Hf2BTe [R-3m], neutral Te-on-B antisite, 28-atom cell, from the pure elements by r²SCAN -> E_form 1.1 eV
BaTiF6, (11-20) thin film, about 7 Å thick by N12-SX -> calculated smallest valence-to-conduction band gap at the same k-point 6.924 eV
BaMg2Ag2Ga2 (10-11) [R-3m], 7.8 Å film by r²SCAN -> surface energy γ 1.0 J m-2
chalcopyrite ZnSnAs2, vanadium substituting for Zn, 1 in 8 by HSE (remark: doubtful: it includes the strain energy of another functional's geometry) -> substitution energy E_sub 0.5 eV
Ti5WZn2 [I4/mmm] by r²SCAN+SOC (remark: doubtful: it includes the strain energy of another functional's geometry) -> heat of formation -0.1 eV per atom
Y2S2Se [Immm] by DFT-LDA -> heat of formation -2.2 eV per atom
LaRhGa5 [P4/mmm], neutral La interstitial (La_i), 28-atom cell by r²SCAN+SOC -> electronic density of states near the Fermi level (within about 0.4 eV) 0.404 states/eV per atom
VP4 [C2/c] by MS1 (remark: doubtful: it includes the strain energy of another functional's geometry) -> heat of formation -0.3 eV per atom
CoPt2Cu, (110) thin film, about 8 Å thick, with Rh for the outermost Co by HSE -> net spin moment 0.6 μ_B/atom
BaCa2Zn2Ga2 (11-20) [R-3m], 11.4 Å film by BEEF-vdW -> electronic density of states near the Fermi level (within about 0.2 eV) 0.595 states/eV per atom
ordered Ga0.4Al0.6 (10-11) [R-3m], 7.5 Å film by r²SCAN (remark: doubtful) -> electronic density of states near the Fermi level (within about 0.2 eV) 0.306 states/eV per atom
TiSn2PtSe8 [P1], neutral Se vacancy (V_Se) (site 3 of 8), 24-atom cell by HSE -> electronic density of states near the Fermi level (within about 0.4 eV) 0.122 states/eV per atom
Zr5Ga2Sb [Fmmm], neutral Ga vacancy (V_Ga), 32-atom cell by r²SCAN -> electronic density of states near the Fermi level (within about 0.4 eV) 1.013 states/eV per atom
ordered Sn0.1Ge0.9 [Cm], In substituting for Ge (In_Ge) (site 4 of 5), 1 in 27 by r²SCAN -> substitution energy E_sub 0.5 eV
Ti3MnPd4 (110) [P4/mmm], 8.7 Å film by vdW-DF3-opt1 -> electronic density of states near the Fermi level (within about 0.2 eV) 0.965 states/eV per atom
Ti3Se4 [P6_3/m], Ge substituting for Ti (Ge_Ti), 1 in 12 by rev-vdW-DF2 -> electronic density of states near the Fermi level (within about 0.4 eV) 0.666 states/eV per atom